First-principles data

orthorhombic HfNF (Imma, orthorhombic) by r2SCAN meta-GGA => mean atomic volume 15 Å³/atom
rhombohedral TaW₂B₆ (R3̄m, rhombohedral) by r2SCAN meta-GGA => bulk modulus B_0 329 GPa
orthorhombic SrSnO₃(010) grown on cubic CsPbBr₃(100) by r2SCAN+rVV10 => work of interfacial separation 1.30 J m-2, shortest film–substrate distance 2.45 Å, interface dipole -0.890 eV
Ru/CdSe(0001) stack by r2SCAN meta-GGA => specific interface energy γ_i 1.49 J m-2
Pbam Y4C5(010) on P63/mmc BN(0001) by r2SCAN+rVV10 => shortest film–substrate distance 1.69 Å, interface dipole -0.183 eV
InₓGa₁₋ₓAs (x = 0.25)/Al₀.₀₆₂₅Ga₀.₉₃₇₅As₀.₈₇₅P₀.₁₂₅ interface, strained to GaAs (001) by HSE06 with spin–orbit coupling => CBO (second layer relative to the first layer) 0.324 eV, VBO (first layer relative to the second layer) 0.182 eV, computed bandgap of the first layer 0.950 eV, computed bandgap of the second layer 1.46 eV
cubic AlP(110) grown on rhombohedral ZnSnF₆(011̄2), lattice match 2 by r2SCAN+rVV10 => work of interfacial separation 1.03 J m-2, shortest film–substrate distance 1.79 Å, interface dipole -1.59 eV
tetragonal TaO₂(100) grown on cubic K₂Te(111) by r2SCAN+rVV10 (remark: this method failed a lab check: work of separation) => work of interfacial separation 0.452 J m-2